Calculated properties

According to r²SCAN0, Zn₃Hg₃Se₅Te (P3m1) has a calculated electronic band gap of 0.59 eV.

According to HSE06 hybrid DFT, PtAuAl4 (P4/mmm) has a calculated electronic band gap of 0.00 eV.